{"formula": "WMoTe₄", "case": "neutral Mo on the W site in a sheet, 36-atom simulation cell, biaxially strained in-plane by +0.8%", "xc": "PBE", "electron affinity (EA) [eV]": 3.80}
{"formula": "Sn₃TeSe₅", "case": "sheet", "xc": "PBEsol", "remark": "doubtful", "electron affinity (EA) [eV]": 5.23}
{"formula": "rhombohedral SnHfO₃", "sg": "#148", "case": "sheet, 1-layer slab", "xc": "r2SCAN+rVV10", "electron affinity (EA) [eV]": 1.91}
{"formula": "monoclinic ZrSnSSe₃", "sg": "#8", "case": "sheet, 1-layer slab", "xc": "r2SCAN", "electron affinity (EA) [eV]": 5.24}
{"formula": "monoclinic SnHgSe₂", "sg": "#8", "case": "sheet, 1-layer slab", "xc": "r2SCAN+D3(BJ)", "electron affinity (EA) [eV]": 4.20}
{"formula": "trigonal CdHgS₂", "sg": "#156", "case": "(112̄0) facet, 6.3 Å thick", "xc": "PBE+D3(BJ)", "electron affinity (EA) [eV]": 4.11}
{"formula": "SnGeSe2", "sg": "Pmc21", "case": "sheet, 3 layers", "xc": "rev-vdW-DF2", "remark": "doubtful", "electron affinity (EA) [eV]": 4.47}
{"formula": "Ga2SeS", "case": "neutral Ga vacancy (next to 1 Ga, 2 S and 1 Se) in a sheet, 36-atom cell", "xc": "PBE+D3", "remark": "doubtful", "electron affinity (EA) [eV]": 5.63}
{"formula": "monoclinic Ge₂BiSbTe₅", "sg": "#8", "case": "(010) facet, 6.1 Å thick", "xc": "r2SCAN", "electron affinity (EA) [eV]": 3.67}
{"formula": "monoclinic GeSiN₂O", "sg": "#4", "case": "(100) facet, 4.8 Å thick", "xc": "LDA", "electron affinity (EA) [eV]": 4.54}
{"formula": "orthorhombic In₂TeS", "sg": "#31", "case": "(100) facet, 6.3 Å thick", "xc": "RPBE", "electron affinity (EA) [eV]": 4.57}
{"formula": "BiSbSTe₂", "case": "neutral S monovacancy (next to 2 Bi and 4 Sb) in a sheet, 20-site supercell", "xc": "optB86b-vdW", "electron affinity (EA) [eV]": 4.17}